InAl2N3 [I-4m2], -1.5% uniaxial strain along [110] by r²SCAN → lattice constant a 3.211 Å, length of lattice vector c 13.87 Å, density 4.898 g cm⁻³, average nearest-neighbor distance 1.942 Å, minimum distance from Al to its nearest neighbors 1.901 Å, longest Al bond length in the first coordination shell 1.915 Å
intermetallic MgPtAl₅ [P4/mmm] by PBEsol → K0 93 GPa
intermetallic Al₂WMo [P4mm] by PBEsol → lowest zone-center optical phonon frequency (negative if imaginary) 176.5 cm⁻¹, phonon-limited basal-plane resistivity at room temperature 12.11 micro-ohm cm, 300 K lattice-scattering resistivity along c 25.79 micro-ohm cm, λe-ph 0.285, conduction-electron mean free path at room temperature 9.827 nm
intermetallic TaRh₂Al [I4/mmm] by MACE-MPA-0 (machine-learned potential) → lowest zone-center optical phonon frequency (negative if imaginary) 109.3 cm⁻¹